Calculated properties

amorphous In-Zn oxide (In:Zn = 2:1), In atom (with a share of the trapped electrons; neighbours O at 2.20, 2.23, 2.25 and 2.28 Å; nearest metal Zn at 2.56 Å; 2.7 Å from the defect) at interstitial H (charge -1; as a hydroxyl; nearest metals Zn at 2.5 Å, Zn at 2.7 Å, In at 2.7 Å, In at 3.0 Å and In at 3.0 Å) by LAK ΔSCF on r2SCAN geometries (remark: not checked against measurements; a learned potential made the glass; the structure isn't a minimum in HSE06; it may ionize in a larger cell; metals trap two of the electrons, and in HSE06 such forms are almost never as stable as charge +1; includes a lasting rearrangement of the glass; without the cell's charged background, about 0.2 eV higher per unit of positive charge) → In 3d core-level binding energy shift relative to the In average in the defect-free film -0.38 eV
bare (110)-oriented RuO₂ surface, ordered monolayer of the thiol C12H26S (R-SH → RS* + H*, R = dodecyl, H* on a surface anion), Γ = 2.55 molecules nm⁻², 1/cell by rev-vdW-DF2 (remark: this kind of calculation missed its lab check; r2SCAN+rVV10's magnetism here may be an artefact; such changes were mostly too negative; without spin, though the layer may be magnetic) → coating-induced work function change -0.85 eV
amorphous SiO₂ with a surface OH density of 4.1 nm⁻², band of the Si-O stretch of OH bonded to Si (3 modes per cell) at the reacting site before the step O-H* + O-Hf(OH)3* → (O)2Hf(OH)2* + H2O (earlier: HfCl4 binds at O-H and loses Cl as HCl, then H2O replaces the grafted group's Cl with OH, releasing HCl (three times)), computational cell 1.5 nm² in area by r2SCAN+rVV10 (remark: such values missed their lab check in r2SCAN+rVV10; one small patch, and a learned potential made the glass) → harmonic wavenumber of the lowest mode in the band 951 cm⁻¹, highest harmonic frequency in the band 1001 cm⁻¹, harmonic infrared absorption frequency for surface-normal polarisation 982 cm⁻¹, IR frequency in the harmonic approximation, with the E-field along the surface 971 cm⁻¹
4H-silicon carbide (P6₃mc, #186), manganese dopant on a silicon site, 4H polytype, quasi-cubic Si site, q = -1, spin moment 4 μB by HSE (remark: its small supercell probably lowers the symmetry; rough, as its electronic state depends on the k-points) → minimum principal value of the onsite force-constant tensor Φii of the manganese atom 13.2 eV/Å², middle eigenvalue of the on-site force-constant matrix of Mn 18.1 eV/Å², largest eigenvalue of the on-site force-constant matrix of Mn 18.6 eV/Å²
near-interface C dangling bond (top-layer C_Si, three C–C back bonds) in model 4 of polar-face 4H-SiC/SiO₂, 0.9 Å into the 4H-SiC from interface 1, the Si face, (0001), of 4H-SiC against SiO2, total charge 0, reaction: C-Cl + H2O → C-OH + HCl by r²SCAN (remark: one path at one site in one model; an end point may not be fully relaxed; not checked against measurements) → reverse energy barrier 2.09 eV
SiH₃* on Si-terminated TaSi₂(101̄2) precovered with 11.8 Si*/nm², slab area 1.53 × 10⁻¹⁴ cm² per cell by RPBE//rev-vdW-DF2 (remark: the same calculation in rev-vdW-DF2 missed its lab check on clean surfaces) → formation energy with SiH₄(g) and H₂(g) as reference states -0.53 eV, ΔE_ads relative to the clean surface (positive = weaker adsorption) -0.16 eV
Mo((CH3)3CN)2(N(CH3)2)2 adsorbed on Mo(321) precovered with 1.8 (CH3)3CN per nm², slab area 1.67 × 10⁻¹⁴ cm² per cell by rev-vdW-DF2 (remark: it may split as it lands) → q_ads (Bader) -0.74 e, work function change upon adsorption, ΔΦ -0.55 eV, largest harmonic frequency of the adsorbed species 3057 cm⁻¹
unmodified titanium (0001), ordered monolayer of the amine C12H27N (R-NH2 → RNH2*, R = dodecyl), Γ = 4.49 molecules nm⁻², 1/cell by rev-vdW-DF2 (remark: this kind of calculation missed its lab check; r2SCAN+rVV10's magnetism here may be an artefact; such tilts were far too large; without spin, though the layer may be magnetic) → chain tilt with respect to the substrate normal 38 degrees
a-Ga₂O₃, O atom (bonded to 3 Ga; to 4 Ga without the defect; 2.45 Å from the defect) at an O vacancy with one H 2.4 Å away (charge -1; as H on metal; the missing O was bonded to 4 Ga; the metals nearest to the vacant site are Ga at 1.2 Å, Ga at 1.5 Å, Ga at 3.2 Å, Ga at 3.4 Å and Ga at 3.4 Å) by HSE06 on r2SCAN geometries (remark: such values missed their lab check; a learned potential made the glass; metals trap two of the electrons) → ¹⁷O quadrupole coupling constant (C_Q) 5.50 MHz
the reaction MoOCl4* → MoOCl3* + Cl* on Si-terminated tetragonal MoSi2(112) precovered with 7.3 H per nm², 1.24 nm² cell by optB88-vdW//rev-vdW-DF2 (remark: the same calculation in rev-vdW-DF2 missed its lab check on clean surfaces' barriers; the layer rearranges into a higher form than its reference, and a lower one may exist; the saddle has no imaginary mode on a rigid slab; the surface itself rearranges) → activation energy (Ea) relative to the adsorbed reactant state 0.29 eV
trisilylamine adsorbed on Si(111), with one Cl on each top Si atom, undissociated, 0.87 molecules/nm² by r2SCAN+rVV10 → shortest adsorbate-surface N(ads)···Cl(surf) contact (non-bonded) 3.32 angstrom
a-Ga-Zn-O (cation ratio Ga:Zn = 2:1), Zn atom (bonded to 4 O; 3.46 Å from the defect) at an O vacancy holding one H (charge +1; as H on metal; the missing O was bonded to 3 Ga; nearest metals Ga at 1.6 Å, Ga at 2.7 Å, Ga at 3.2 Å, Ga at 3.4 Å and Zn at 3.4 Å) by r²SCAN (remark: such values missed their lab check; a learned potential made the glass) → ⁶⁷Zn quadrupolar coupling constant C_Q 33.2 MHz, EFG tensor asymmetry 0.67